We ran r²SCAN on Hf2Ni2Al [P4/mbm] and found that its D(E_F) with spin-orbit interaction is 0.60 per eV per atom and its cohesive energy per atom with spin-orbit coupling (SOC) is 5.55 eV/atom.